bare Ru(0001), C atom (bonded to 2 H, N and C) of intact adsorbed BuNH2, coverage 0.99 per nm² / RPBE ΔSCF on r2SCAN+rVV10 geometries (remark: not checked against measurements) / core-level C 1s binding-energy shift (relative to C bonded to 2 H, N and C in gaseous BuNH2, after adding the adsorbate-free surface's work function) -0.46 eV
the gas-phase dissociative electron attachment e⁻ + BMeI → BI⁻ + CH3 / ωB97M-V//ωB97X-D3(BJ) (remark: not checked against measurements) / thermochemical threshold energy at 0 K 2.42 eV
AlH₃Cl* → AlH₃* + Cl* on Al/Sc-terminated Al₃Sc(111) / r2SCAN+rVV10//rev-vdW-DF2 (remark: the same calculation in rev-vdW-DF2 missed its lab check) / activation barrier from the adsorbed reactant 0.25 eV
reaction Rh(C2H4)2Cp(g) + AlI3(g) + 1/2 H2(g) → RhAl(s) + CpH(g) + 2 C2H4(g) + 3/2 I2(g) / r2SCAN+rVV10//rev-vdW-DF2 (remark: this method missed its lab check, putting depositions too far uphill) / electronic reaction energy 1.15 eV / reaction free energy with each gas at 1 bar (200 °C) -0.26 eV / reaction free energy with each gas at 1 bar (300 °C) -0.55 eV / reaction free energy with each gas at 1 bar (400 °C) -0.82 eV
reaction Ta(HN(CH3)2)N* → TaN* + HN(CH3)2* on N-terminated ε-TaN(10-11) / harmonic transition-state theory on optB88-vdW//rev-vdW-DF2 (remark: the same calculation in rev-vdW-DF2 missed its lab check on barriers) / log10 of the forward rate constant in s⁻¹ (200 °C) 5.1 / log10 of the forward rate constant in s⁻¹ (300 °C) 6.5 / log10 of the forward rate constant in s⁻¹ (400 °C) 7.5 / log10 of the backward rate constant in s⁻¹ (300 °C, per site at unit coverages) 4.9
a-In–Ga–Zn–O with cation ratio In:Ga:Zn = 4:2:3, Ga atom (bonded to 4 O; 3.99 Å from the defect) at an O vacancy holding two H (charge +2; as one H on metal and a hydroxyl; the missing O was bonded to 3 In; nearest metals In at 2.0 Å, In at 2.2 Å, In at 2.2 Å, Ga at 3.0 Å and Zn at 3.1 Å) / r2SCAN (remark: not checked against measurements; a learned potential made the glass; without the cell's charged background, about 0.2 eV higher per unit of positive charge; with the core hole its sign may differ) / initial-state Ga 1s binding-energy shift (relative to its element's mean in the defect-free film) 0.40 eV / initial-state Ga 1s binding-energy shift (relative to the same atom without the defect) 0.30 eV
gas-phase dissociative electron attachment e⁻ + Ga(SMe)3 → Ga(SMe)2⁻ + SMe / B2GP-PLYP-D3(BJ)//ωB97X-D3(BJ) (remark: not checked against measurements) / thermochemical threshold energy at 0 K 1.16 eV
SiMe2Cl2 adsorbed on bare RuAl(110), coverage 1.00 per nm², reacted: split into SiC2H6 (on Ru) and 2 × Cl (on Al and Ru), 2 Si-Cl bonds opened / rev-vdW-DF2 (remark: the same calculation in r2SCAN+rVV10 missed its lab check; other products may be lower) / reactive adsorption energy from the gas (negative if exothermic) -2.48 eV
bare Cu(111), surface Cu atom (bonded to 9 Cu, and to O of the adsorbate; level with the adsorbate-free surface's top heavy atom; one of 2 alike) beside intact adsorbed W(CO)6, coverage 1.14 per nm² / RPBE ΔSCF on r2SCAN+rVV10 geometries (remark: its lab check passed, but had no case like this; at best metastable, as a reacted form is lower) / core-level Cu 2p3/2 binding energy (from the Fermi level, calibrated to one measured line) 932.62 eV / core-level Cu 2p3/2 binding-energy shift (relative to the substrate's own line) -0.19 eV
beta-Ga2O3 (C2/m), Ni on Ga's site, charge -1, spin 1, on the Ga site with 6 O at a mean 2.00 Å, about Cs symmetry, nucleus: O with 2 Ga at 1.80 to 1.90 Å and 1 Ni at 2.03 Å, 2.03 Å from the atom with the most spin, mean of 2 alike / DD-PBE0 on HSE06 geometries / isotropic ¹⁷O hyperfine coupling a -22.8 MHz / axial ¹⁷O hyperfine coupling b (A∥ = a + 2b) -4.46 MHz / quadrupole coupling eQVzz/h of ¹⁷O 4.62 MHz / net spin on the atom (in its Voronoi cell) 0.041 electrons
InGaZnO₄ in the amorphous phase, O atom (bonded to 1 Ga and 2 Zn at 1.84 to 1.97 Å), non-defective cell, melt-quench realization 2 / r2SCAN with semicore states (remark: such values missed their lab check; a learned potential made the glass) / quadrupole coupling C_Q of ¹⁷O 5.93 MHz
Si–H oxidation in Si(GeH₃)(SiH₃)(OH)–H (SiGe model cluster) by HO₂⁻(aq), microsolvated by 3 additional H2O, c(etchant) = 1 mol/L, oxidation in multiple steps / PBE0-D3(BJ)/SMD//B3LYP-D4 (remark: this method missed its lab check; the change with temperature is unreliable) / log10 of the Eyring rate per bond in s⁻¹ (80 °C, 1 mol/L of etchant) 4.5
Pca21-phase Hf₀.₅Zr₀.₅O₂ doped with 12.5% Al and 6.25% Ce (cation-site basis) and containing 3.12% compensating O vacancies (O-site basis), unstressed, one Hf₁₃Zr₁₃Al₄Ce₂O₆₂ SQS, uniform polarization inversion, SA-type oxygen displacement across the cation planes, Pbcm structure on the path / r2SCAN+rVV10 (remark: this method missed its lab check; real films switch at far lower fields) / intrinsic coercive field from the path's steepest slope (forward) 17.2 MV/cm / intrinsic coercive field from the path's steepest slope (backward) 18.1 MV/cm
Mo(CH₂CHCH₂)(CO)₂(ads) on Mo(321) / rev-vdW-DF2 (remark: this method missed its lab check) / formation energy (against Mo(s), CH4(g), H2O(g) and H2(g)) 2.27 eV
c-indium(III) oxide, Ga substitutional on In, S₆ site of the In sublattice, no net charge, 1x10^20 defects per cm^3 / HSE06 (partly with r2SCAN force constants) + T-matrix and Boltzmann transport (remark: the same calculation in r2SCAN missed its lab check) / lattice thermal conductivity at 300 K (with only the defect's mass change) 12.6 W/(m K) / lattice thermal conductivity at 300 K (with only the defect's force-constant change) 12.6 W/(m K)
lanthanum-doped tetragonal ZrO₂ (space group P42/nmc) with La on 18.8% of its cation sites and compensating vacancies on 4.69% of its O sites, zero external stress, random alloy modelled by one Zr₂₆La₆O₆₁ SQS / r2SCAN+rVV10 (remark: not checked against measurements; the tetragonal cell is distorted, and is tetragonal only on average; nearer to cubic than to tetragonal) / shortest edge of the pseudocubic cell 5.199 Å / middle edge of the pseudocubic cell 5.209 Å / longest edge of the pseudocubic cell 5.232 Å
a-TiO₂ (4.1 OH/nm²), reaction Mo(MeCp)(CO)2(NO) → Mo(MeCp)(CO)(NO)* + CO (Mo(MeCp)(CO)2(NO) = dicarbonyl(methylcyclopentadienyl)(nitrosyl)molybdenum), surface cell area 1.46 nm², p = 10 Pa / transition-state theory on r2SCAN+rVV10 (remark: this method missed its lab check on sticking probabilities; one patch of a glass that a learned potential made; with estimated vibrations) / log10 of the net rate per site in s⁻¹, ignoring competing reactions (150 °C) -7.2 / log10 of the net rate per site in s⁻¹, ignoring competing reactions (250 °C) -6.2 / log10 of the net rate per site in s⁻¹, ignoring competing reactions (350 °C) -5.6 / log10 of the net rate per site in s⁻¹, ignoring competing reactions (450 °C) -5.1
Si vacancy with added 4 H near the interface of nitrided SiO2 on 4H-SiC(11-20), interface 1, depth 2.2 Å on the 4H-SiC side / HSE06 (remark: one site in one model; this method missed its lab check) / isotropic C-13 hyperfine coupling of the atom with the most spin (charge state +1) 83.3 MHz
disilicon dinitride oxide (Si₂N₂O) (Cmc2₁), pair made of a P substitutional on Si and a H interstitial defect, defect charge of 0 / r2SCAN / Bader charge of O (one atom 1.7 Å from the defect's centre) -1.59 e / Bader charge of N (mean over 2 atoms 1.8 Å from the defect's centre) -2.22 e / Bader charge of N (one atom 2.6 Å from the defect's centre, the lower in value of 2 sorts there) -2.29 e / Bader charge of N (one atom 2.6 Å from the defect's centre, the higher in value of 2 sorts there) -2.17 e / Bader charge of Si (one atom 2.6 Å from the defect's centre) 3.12 e / Bader charge of Si (one atom 2.7 Å from the defect's centre) 3.12 e
4H-silicon carbide (P6₃mc), pair made of a N substitutional on C and an O substitutional on C, charge-state-specific ground-state geometry / HSE06 (remark: not checked against measurements) / change in formation energy at a hydrostatic volume change of -1.5% (charge -1, Fermi level at the valence band top) 100 meV / change in formation energy at a hydrostatic volume change of +1.5% (charge -1, Fermi level at the valence band top) -105 meV / change in formation energy at -2% biaxial strain in the (001) plane (charge -1, Fermi level at the valence band top) 301 meV / change in formation energy at +2% biaxial strain in the (001) plane (charge -1, Fermi level at the valence band top) -757 meV / change in formation energy at -1% strain under uniaxial stress along [100] in the most favourable orientation (charge -1, Fermi level at the valence band top) -26 meV / change in formation energy at +1% strain under uniaxial stress along [100] in the most favourable orientation (charge -1, Fermi level at the valence band top) -209 meV
gaseous W(CO)3(N2)⁺, doublet, cation of: tricarbonyl(dinitrogen)tungsten / ωB97M-V//ωB97X-D3(BJ) / electronic energy of the quartet relative to the doublet 0.24 eV
oxygen vacancy in amorphous In–Ga–O (In:Ga = 1:2), 180-atom supercell, sample 3 / HSE06 (relaxed in HSE06) (remark: a learned potential made the glass; not checked against measurements) / long-range migration barrier from the deepest site (charge +2) 1.14 eV
SiCl2(CH3)2 adsorbed on W(110) / optB88-vdW//rev-vdW-DF2 (remark: the same calculation in rev-vdW-DF2 missed its lab check on binding energies) / harmonic free energy of adsorption at 10 Pa (200 °C) 0.48 eV / harmonic free energy of adsorption at 10 Pa (300 °C) 0.73 eV / harmonic free energy of adsorption at 10 Pa (400 °C) 0.97 eV
amorphous In-Ga-Zn oxide (In:Ga:Zn = 1:2:1), O atom (neighbours Zn at 1.92 Å (which has 4 O), Ga at 1.95 Å (5 O), In at 2.19 Å (5 O), In at 2.22 Å (6 O)), defect-free, quenched sample 3 / r2SCAN (remark: not checked against measurements; a learned potential made the glass) / initial-state O 1s binding-energy shift (relative to its element's mean in the defect-free film) -0.27 eV
InAs (F-43m) with C replacing 3.7% of the As atoms (6.6×10²⁰ cm⁻³), neutral dopants in a periodic supercell, lattice constants fixed at the undoped r2SCAN+rVV10 values, without SOC / TASK on r2SCAN geometries (remark: not checked against measurements) / Fermi level below the valence band edge 0.197 eV / Fermi level below the conduction band edge 0.722 eV
polar orthorhombic (Pca21) Hf₀.₅Zr₀.₅O₂ with La on 6.25% of the cation sites and compensating vacancies on 1.56% of the O sites, ε_biax = +3%, (111) film, one Hf₁₅Zr₁₅La₂O₆₃ SQS, monodomain, axes: 1 long, 3 along P (P = 0 in fluorite) / r2SCAN+rVV10 (remark: not checked against measurements) / elastic constant C11 169 GPa / elastic constant C22 296 GPa / elastic constant C33 331 GPa / elastic constant C23 87 GPa / elastic constant C13 42 GPa / elastic constant C12 24 GPa
In-Zn-O in the amorphous phase (In:Zn at. ratio 1:3), Zn atom (bonded to 4 O; 3.80 Å from the defect) at interstitial H (charge +1; as a hydroxyl; nearest metals Zn at 2.1 Å, Zn at 2.4 Å, In at 2.6 Å, In at 2.7 Å and Zn at 2.7 Å) / r2SCAN (remark: not checked against measurements; a learned potential made the glass; includes a lasting rearrangement of the glass; without the cell's charged background, about 0.2 eV higher per unit of positive charge; with the core hole its sign may differ) / initial-state Zn 1s binding-energy shift (relative to its element's mean in the defect-free film) 0.15 eV / initial-state Zn 1s binding-energy shift (relative to the same atom without the defect) -0.02 eV
the aqueous cleavage of the Si-N bond of Si(NH2)2(OH)-NH2 (a cluster model of silicon nitride) by F⁻, 3 further explicit waters, etchant at 1 mol/L, associative path / ωB97M-V/SMD//B3LYP-D4 (remark: this method missed its lab check) / Gibbs energy of the product complex relative to the separated reactants (25 °C) -3.3 kJ/mol
HF₂⁻-mediated Si–O bond scission in the SiO₂ model cluster Si(OSiH₃)₂(OCH₃)-OSiH₃ in water, 3 additional explicit water molecules, 1 M etchant, associative mechanism / ωB97M-V/C-PCM//B3LYP-D4 (remark: this method missed its lab check) / Gibbs energy barrier at 25 °C (largest rise from the reactants or any minimum reached first) 63.3 kJ/mol / log10 of the Eyring rate per bond in s⁻¹ (25 °C, 1 mol/L of etchant) 1.7
bare CoSi2(111), ending in a Si-Co-Si trilayer, surface Co atom (bonded to 7 Si, and to Al of the adsorbate; 0.6 Å below the adsorbate-free surface's top heavy atom) beside intact adsorbed AlMe2(OiPr), coverage 0.91 per nm² / RPBE ΔSCF on r2SCAN+rVV10 geometries (remark: its lab check passed, but had no case like this; its calibration, in a metal, may not carry over; at best metastable, as a reacted form is lower) / core-level Co 2p3/2 binding energy (from the Fermi level, calibrated to one measured line) 778.57 eV
pristine iridium (111) substrate, Ge atom (in Cl3Ge; bonded to 3 Cl, and to Ir of the surface) of reacted GeCl4 (split into Cl3Ge (on Ir) and Cl (on Ir)), adsorbed at an areal density of 0.98/nm² / r2SCAN on r2SCAN+rVV10 geometries (remark: other products may be lower) / Bader charge of Ge (ground state) 1.35 e / Bader charge of Ge (with the core hole, counting its charge) 1.25 e / adsorbate's gain of Bader electrons with the core hole (which overstates the charge transfer) 0.91
tin atom replacing silicon in a free-standing MoSi₂N₄ monolayer / rev-vdW-DF2 (remark: an unsure charge correction; such values missed their lab check) / transition level above valence band (-1/-2) 1.51 eV / transition level below conduction band (-1/-2) 0.25 eV / transition level relative to the vacuum level (-1/-2) -4.07 eV